MgHgS2 (P3m1) | r2SCAN+rVV10 (remark: doubtful: it includes the strain energy of another functional's geometry) | E_form: -0.95 eV per atom
tetragonal Ti-Sn compound Ti₂Sn (I4/mmm) | r2SCAN | E_form: -0.34 eV per atom
Sr3VO4 (P2/c) | WC (remark: doubtful: it includes the strain energy of another functional's geometry) | E_form: -2.43 eV per atom
triclinic WVZrSnS₈ (P1̄) | r2SCAN | E_form: -0.92 eV per atom
tetragonal Hf₃TaC₂N₂ (P4/mmm) | MS0 | E_form: -1.26 eV per atom
Ag2Ga2S3Te (P3m1) | LAK (remark: doubtful: it includes the strain energy of another functional's geometry) | E_form: -0.10 eV per atom
Zn2SnSiAs4 (I-4) | r2SCAN | E_form: -0.27 eV per atom
tetragonal francium silver mercury sulfide (FrAgHgS₂) (I4̄m2) | PBEsol | E_form: -0.48 eV per atom
orthorhombic Ag₂GeTe₃ (Imm2) | HSE06 | E_form: -0.14 eV per atom
monoclinic gallium sulfide (Ga₂S₅) (C2/m) | SevenNet-0+D3(BJ) (machine-learned potential) | E_form: -0.42 eV per atom
Zr2Mo (P-3m1) | HSE06 | E_form: 0.14 eV per atom
hexagonal Zr-Ga compound Zr₃Ga (P6₃/mmc) | TPSS | E_form: -0.34 eV per atom